Calculated properties

r2SCAN+rVV10 run on AgRbCsSb (Ama2, orthorhombic) finished: magnitude of C_Q(Rb) = 7.13 MHz, highest Rb NQR frequency = 3.60 MHz, electric field gradient V_zz at Ag = -19.3 ×10²¹ V/m², (V_xx − V_yy)/V_zz at the Ag site = 0.02, electric field gradient V_zz at Sb = -9.40 ×10²¹ V/m², (V_xx − V_yy)/V_zz at the Sb site = 0.68
r²SCAN run on K2MgZnF6 (P4/mmm) finished: magnitude of C_Q(Mg) = 0.813 MHz, highest Mg NQR frequency = 0.244 MHz, electric field gradient V_zz at Zn = -0.40 ×10²¹ V/m², (V_xx − V_yy)/V_zz at the Zn site = 0.00, magnitude of C_Q(Zn) = 1.18 MHz, highest Zn NQR frequency = 0.355 MHz
r2SCAN+rVV10 run on HgNaCsCl4 (P21/m, monoclinic) finished: magnitude of C_Q(Na) = 1.81 MHz, highest Na NQR frequency = 0.941 MHz
r²SCAN run on CuNi14Mo (P4/mmm, tetragonal) finished: magnitude of C_Q(Cu) = 1.38 MHz, highest Cu NQR frequency = 0.690 MHz
r²SCAN run on Zr2Cu2In (Cmmm) finished: magnitude of C_Q(Cu) = 21.6 MHz, highest Cu NQR frequency = 11.5 MHz, electric field gradient V_zz at In = 10.4 ×10²¹ V/m², (V_xx − V_yy)/V_zz at the In site = 0.99, magnitude of C_Q(In) = 195 MHz, highest In NQR frequency = 29.7 MHz
r²SCAN run on Sn3Pt4CaBa2 (P-4m2, tetragonal) finished: magnitude of C_Q(Ca) = 3.31 MHz, highest Ca NQR frequency = 0.709 MHz
r²SCAN run on ZrHfSrBaO6 (F-43m, cubic) finished: magnitude of C_Q(O) = 0.804 MHz, highest O NQR frequency = 0.215 MHz
r²SCAN run on Zn10Cu2Mg (Fmmm, orthorhombic) finished: magnitude of C_Q(Cu) = 13.1 MHz, highest Cu NQR frequency = 7.03 MHz
r²SCAN run on HfCo2Ge (Cmcm, orthorhombic) finished: magnitude of C_Q(Hf) = 1168 MHz, highest Hf NQR frequency = 249 MHz, electric field gradient V_zz at Ge = 7.46 ×10²¹ V/m², (V_xx − V_yy)/V_zz at the Ge site = 0.03, magnitude of C_Q(Ge) = 35.3 MHz, highest Ge NQR frequency = 5.89 MHz
r2SCAN+U+rVV10 run on Mn2Cs2Cl7 (Cmmm, orthorhombic) finished: magnitude of C_Q(Mn) = 44.7 MHz, highest Mn NQR frequency = 13.3 MHz
r²SCAN run on Pd2Ca2Si (C2/c, monoclinic) finished: magnitude of C_Q(Pd) = 214 MHz, highest Pd NQR frequency = 59.2 MHz, electric field gradient V_zz at Si = -1.84 ×10²¹ V/m², (V_xx − V_yy)/V_zz at the Si site = 0.03
r²SCAN run on Ga2CoMn (P4/mmm, tetragonal) finished: magnitude of C_Q(Co) = 9.59 MHz, highest Co NQR frequency = 2.06 MHz, electric field gradient V_zz at Ga = -1.37 ×10²¹ V/m², (V_xx − V_yy)/V_zz at the Ga site = 0.00, magnitude of C_Q(Ga) = 5.67 MHz, highest Ga NQR frequency = 2.83 MHz
r²SCAN run on ZnAl2 (I4/mmm) finished: magnitude of C_Q(Al) = 0.639 MHz, highest Al NQR frequency = 0.192 MHz
r²SCAN run on AlZnPdCa (R3m, rhombohedral) finished: magnitude of C_Q(Pd) = 144 MHz, highest Pd NQR frequency = 43.2 MHz, electric field gradient V_zz at Zn = 8.32 ×10²¹ V/m², (V_xx − V_yy)/V_zz at the Zn site = 0.00, magnitude of C_Q(Zn) = 24.5 MHz, highest Zn NQR frequency = 7.36 MHz
r²SCAN run on Mn4CrNb (F-43m, cubic) finished: magnitude of C_Q(Cr) = 0.620 MHz, highest Cr NQR frequency = 0.310 MHz, electric field gradient V_zz at Mn = -2.37 ×10²¹ V/m², (V_xx − V_yy)/V_zz at the Mn site = 0.85, magnitude of C_Q(Mn) = 18.9 MHz, highest Mn NQR frequency = 5.13 MHz
r²SCAN run on Ba2TaO3N (Immm) finished: magnitude of C_Q(Ta) = 2232 MHz, highest Ta NQR frequency = 445 MHz, electric field gradient V_zz at N = -2.60 ×10²¹ V/m², (V_xx − V_yy)/V_zz at the N site = 0.38, magnitude of C_Q(N) = 1.29 MHz, highest N NQR frequency = 1.09 MHz
r2SCAN+rVV10 run on BiMgRaH (P3m1, trigonal) finished: magnitude of C_Q(H) = 0.018 MHz, highest H NQR frequency = 0.014 MHz
r²SCAN run on InCo2Ti2 (Immm, orthorhombic) finished: magnitude of C_Q(Co) = 20.0 MHz, highest Co NQR frequency = 4.13 MHz, electric field gradient V_zz at In = 18.1 ×10²¹ V/m², (V_xx − V_yy)/V_zz at the In site = 0.40, magnitude of C_Q(In) = 337 MHz, highest In NQR frequency = 55.5 MHz
r2SCAN+U+rVV10 run on CsNiVBr6 (C2) finished: magnitude of C_Q(Ni) = 3.22 MHz, highest Ni NQR frequency = 1.63 MHz, electric field gradient V_zz at V = 6.47 ×10²¹ V/m², (V_xx − V_yy)/V_zz at the V site = 0.84, magnitude of C_Q(V) = 8.14 MHz, highest V NQR frequency = 1.61 MHz
r²SCAN run on RuCoFeV (Pmmm, orthorhombic) finished: magnitude of C_Q(Ru) = 59.0 MHz, highest Ru NQR frequency = 15.8 MHz
r²SCAN run on RhMnHf2 (P4/mmm, tetragonal) finished: magnitude of C_Q(Mn) = 22.4 MHz, highest Mn NQR frequency = 6.71 MHz, electric field gradient V_zz at Rh = 7.85 ×10²¹ V/m², (V_xx − V_yy)/V_zz at the Rh site = 0.00
r2SCAN+rVV10 run on BaAuAs (P63/mmc) finished: magnitude of C_Q(As) = 140 MHz, highest As NQR frequency = 69.8 MHz
r²SCAN run on Mg2NiRhGe2 (Ibam) finished: magnitude of C_Q(Ni) = 5.46 MHz, highest Ni NQR frequency = 2.73 MHz, electric field gradient V_zz at Rh = -0.68 ×10²¹ V/m², (V_xx − V_yy)/V_zz at the Rh site = 0.67, electric field gradient V_zz at Ge = -4.11 ×10²¹ V/m², (V_xx − V_yy)/V_zz at the Ge site = 0.18
r²SCAN run on ZrCaLi2F8 (I-4, tetragonal) finished: magnitude of C_Q(Zr) = 9.87 MHz, highest Zr NQR frequency = 2.96 MHz
r²SCAN run on Ga6Ta10B (P-31m, trigonal) finished: magnitude of C_Q(B) = 0.233 MHz, highest B NQR frequency = 0.116 MHz
r2SCAN+U run on TaMnO3F (P-1, triclinic) finished: magnitude of C_Q(Ta) = 1006 MHz, highest Ta NQR frequency = 215 MHz, electric field gradient V_zz at F = -5.53 ×10²¹ V/m², (V_xx − V_yy)/V_zz at the F site = 0.80
r²SCAN run on Co2NdAs2 (I4/mmm, tetragonal) finished: magnitude of C_Q(As) = 103 MHz, highest As NQR frequency = 51.6 MHz
r²SCAN run on ordered Hf0.5Ti0.5Ta7 (Cmmm, orthorhombic) finished: magnitude of C_Q(Ti) = 6.08 MHz, highest Ti NQR frequency = 1.30 MHz
r²SCAN run on ZnMg2O3 (Cmc21, orthorhombic) finished: magnitude of C_Q(Zn) = 3.50 MHz, highest Zn NQR frequency = 1.05 MHz
r2SCAN+rVV10 run on Zr2BiSe6 (C2/m, monoclinic) finished: magnitude of C_Q(Bi) = 160 MHz, highest Bi NQR frequency = 25.8 MHz
r²SCAN run on PbPtPuO6 (P-31c) finished: magnitude of C_Q(O) = 6.32 MHz, highest O NQR frequency = 1.74 MHz
r2SCAN+U run on VInF6 (P-31c, trigonal) finished: magnitude of C_Q(V) = 10.2 MHz, highest V NQR frequency = 2.19 MHz, electric field gradient V_zz at F = 10.8 ×10²¹ V/m², (V_xx − V_yy)/V_zz at the F site = 0.16